GaAl5N6 (gallium aluminum nitride) (P3m1) by TPSS -> calculated direct gap Eg,dir 3.430 eV
LuYAl2O6 (P4/mmm) by r2SCAN+rVV10 -> calculated direct gap Eg,dir 3.690 eV
calcite-type InBO3 by PBEsol -> calculated direct gap Eg,dir 3.266 eV
Sn2GeSi3N8 (Pm), +1.5% biaxial strain in the (001) plane by HSE06@PBE -> calculated direct gap Eg,dir 3.297 eV